DFT results

harmonic transition-state theory on rev-vdW-DF2 gives the reaction Ru(cymene)(chd)* → Ru(cyclo[CH2CHCHCHCHCH])(cymene)* + H* on Ru(0001) precovered with 3.8 NH per nm² (1.59 nm² cell, chd: 1,3-cyclohexadiene, cymene: p-cymene) (remark: this method missed its lab check on clean surfaces' barriers; may be too fast, as any rise to the separated fragments isn't counted) a log10 k_f(200 °C) in s⁻¹ of 5.7, a log10 k_f(300 °C) in s⁻¹ of 7.0 and a log10 k_f(400 °C) in s⁻¹ of 7.9. harmonic transition-state theory on RPBE//rev-vdW-DF2 gives the elementary step cyclo[CCHCH(O)CHCHCH]* → cyclo[CCCH(O)CHCHCH]* + H* on the Mo(321) surface a log10 k_f(200 °C) in s⁻¹ of 11.6, a log10 k_f(300 °C) in s⁻¹ of 11.9, a log10 k_f(400 °C) in s⁻¹ of 12.2 and a log10 of the reverse rate constant in s⁻¹ at 300 °C, per site at unit coverages of 3.0. harmonic transition-state theory on RPBE//rev-vdW-DF2 gives the reaction Rh(cod)(Cp)* + O* → Rh(cyclo[CH2CH2CHCHCH2CHCHCH])(Cp)* + OH* on Rh(111) precovered with 5.1 O per nm² (1.57 nm² cell, cod: 1,5-cyclooctadiene) (remark: may be too fast, as any rise to the separated fragments isn't counted) a common logarithm of the rate constant of the forward reaction in s⁻¹ per site, at 200 °C and unit coverages of 0.2, a common logarithm of the rate constant of the forward reaction in s⁻¹ per site, at 300 °C and unit coverages of 2.4 and a common logarithm of the rate constant of the forward reaction in s⁻¹ per site, at 400 °C and unit coverages of 3.9. harmonic transition-state theory on optB88-vdW//rev-vdW-DF2 predicts that the reaction IrCp(CO)* → Ir(CO)* + (Cp)* on Ir(111) (remark: the same calculation in rev-vdW-DF2 missed its lab check on barriers) has a log10 k_f(200 °C) in s⁻¹ of 6.0, a log10 k_f(300 °C) in s⁻¹ of 7.0, a log10 k_f(400 °C) in s⁻¹ of 7.7 and a log10 of the reverse rate constant in s⁻¹ at 300 °C, per site at unit coverages of 8.7. harmonic transition-state theory on optB88-vdW//rev-vdW-DF2 predicts that the reaction SiCH3* + H* → CH4* + Si* on Si-terminated tetragonal MoSi2(112) (remark: the same calculation in rev-vdW-DF2 missed its lab check on barriers; the surface itself rearranges) has a common logarithm of the rate constant of the forward reaction in s⁻¹ per site, at 200 °C and unit coverages of -9.8, a common logarithm of the rate constant of the forward reaction in s⁻¹ per site, at 300 °C and unit coverages of -5.7, a common logarithm of the rate constant of the forward reaction in s⁻¹ per site, at 400 °C and unit coverages of -2.8 and a log10 of the reverse rate constant in s⁻¹ at 300 °C, per site at unit coverages of -5.2.